1. solid Ga(C8H19N2)Cl2 (C8H19N2 has SMILES CN(C)CC[N-]C(C)(C)C), molecular crystal, space group P21, 2 formula units per primitive cell, hypothetical packing copied from the Al analogue: rev-vdW-DF2 (remark: this method missed its lab check on differences between like compounds; this functional's sublimation energies depend on the pseudopotentials) static sublimation energy (no vibrations) 117.6 kJ/mol, sublimation enthalpy at 298 K (estimated as the static energy minus 2RT) 112.7 kJ/mol, energy to separate the crystal into unrelaxed molecules 122.4 kJ/mol, energy change of a free molecule on relaxing from its shape in the crystal -4.7 kJ/mol
2. sublimation 1/2 In2(C2H7N2)2(Me)4(s) → InC4H13N2(g) (C2H7N2 has SMILES CN(C)[NH-]), molecular solid, space group P-1, 1 formula unit in the primitive cell, assumed isostructural with the gallium analog: r2SCAN+rVV10//rev-vdW-DF2 (remark: the same calculation in rev-vdW-DF2 missed its lab check on differences between like compounds; the real compound may be bridged, and far less volatile) static sublimation energy (no vibrations) 161.5 kJ/mol, sublimation enthalpy at 298 K 153.7 kJ/mol
3. sublimation 1/2 Y2(C5H4Me)4(OiPr)2(s) → YC15H21O(g), molecular crystal in the P21/c structure, primitive cell of 2 formula units: PBE0-D4//rev-vdW-DF2 (remark: the same calculation in rev-vdW-DF2 missed its lab check on differences between like compounds) static sublimation energy (no vibrations) 184.6 kJ/mol, sublimation enthalpy at 298 K (estimated as the static energy minus 2RT) 179.7 kJ/mol
4. solid Sn(C12H28NP2Te2)2 (C12H28NP2Te2 has SMILES CC(C)P(=[Te])(N=P([Te-])(C(C)C)C(C)C)C(C)C), molecular crystal in the C2/c structure, primitive cell of 4 formula units: PBE0-D4//rev-vdW-DF2 (remark: the same calculation in rev-vdW-DF2 missed its lab check on differences between like compounds) static sublimation energy (no vibrations) 198.9 kJ/mol, sublimation enthalpy at 298 K (estimated as the static energy minus 2RT) 193.9 kJ/mol, D4 dispersion part of the static sublimation energy 232.4 kJ/mol
5. sublimation Zn2(C14H25N2Si)2(Me)2(s) → Zn2(C14H25N2Si)2(Me)2(g) (C14H25N2Si has SMILES CC(C)C(C)(C)[Si](C)(C)[N-]Cc1ccccn1), molecular crystal in the P21/c structure, primitive cell of 2 formula units: r2SCAN+rVV10//rev-vdW-DF2 (remark: the same calculation in rev-vdW-DF2 missed its lab check on differences between like compounds) static sublimation energy (no vibrations) 213.2 kJ/mol, sublimation enthalpy at 298 K (estimated as the static energy minus 2RT) 208.2 kJ/mol
6. process 2 VOF3(cr) → V2F6O2(g), layered crystal, P21/c, 4 formula units in the primitive cell: PBE0-D4//rev-vdW-DF2 (remark: the same calculation in rev-vdW-DF2 missed its lab check on differences between like compounds; the volume may be wrong, to judge by measurements) static sublimation energy (no vibrations) 85.9 kJ/mol, sublimation enthalpy at 298 K 81.4 kJ/mol
7. solid BCl3, molecular crystal, space group P63/m, 2 formula units per primitive cell: r2SCAN+rVV10//rev-vdW-DF2 (remark: the same calculation in rev-vdW-DF2 missed its lab check on differences between like compounds) static sublimation energy (no vibrations) 41.6 kJ/mol, sublimation enthalpy at 298 K 36.7 kJ/mol
8. sublimation 1/3 Al3(C4H9O)3Cl6(s) → AlC4Cl2H9O(g) (C4H9O has SMILES CCCC[O-]), ordered model of a disordered molecular solid, P-1 symmetry, primitive-cell Z = 4: rev-vdW-DF2 (remark: this method missed its lab check on differences between like compounds; this functional's sublimation energies depend on the pseudopotentials) static sublimation energy (no vibrations) 214.8 kJ/mol, sublimation enthalpy at 298 K (estimated as the static energy minus 2RT) 209.9 kJ/mol
9. solid Ru(cod)(acac)2, molecular crystal, space group P21/c, 4 formula units per primitive cell: PBE0-D4//rev-vdW-DF2 (remark: the same calculation in rev-vdW-DF2 missed its lab check on differences between like compounds) static sublimation energy (no vibrations) 111.4 kJ/mol, sublimation enthalpy at 298 K (estimated as the static energy minus 2RT) 106.4 kJ/mol, D4 dispersion part of the static sublimation energy 126.5 kJ/mol
10. solid Zr(C11H19O4)2(OtBu)2 (C11H19O4 has SMILES CC(C)(C)OC(=O)C=C([O-])OC(C)(C)C), ordered model of a disordered molecular solid, P-1 symmetry, primitive-cell Z = 4: r2SCAN+rVV10//rev-vdW-DF2 (remark: the same calculation in rev-vdW-DF2 missed its lab check on differences between like compounds) static sublimation energy (no vibrations) 163.2 kJ/mol, sublimation enthalpy at 298 K (estimated as the static energy minus 2RT) 158.3 kJ/mol
11. sublimation In2(CH2SiMe3)4(OSiMe3)2(s) → In2(CH2SiMe3)4(OSiMe3)2(g) (CH2SiMe3 has SMILES C[Si](C)(C)[CH2-]), molecular crystal in the P-1 structure, primitive cell of 2 formula units: r2SCAN-D4//rev-vdW-DF2 (remark: the same calculation in rev-vdW-DF2 missed its lab check on differences between like compounds) static sublimation energy (no vibrations) 138.3 kJ/mol, sublimation enthalpy at 298 K (estimated as the static energy minus 2RT) 133.3 kJ/mol, D4 dispersion part of the static sublimation energy 108.3 kJ/mol
12. the sublimation Ga2(C6H14N3)2(Et)4(s) → Ga2(C6H14N3)2(Et)4(g), molecular crystal, space group P-1, 1 formula unit per primitive cell: r2SCAN-D4//rev-vdW-DF2 (remark: the same calculation in rev-vdW-DF2 missed its lab check on differences between like compounds) static sublimation energy (no vibrations) 147.3 kJ/mol, sublimation enthalpy at 298 K (estimated as the static energy minus 2RT) 142.3 kJ/mol, D4 dispersion part of the static sublimation energy 97.1 kJ/mol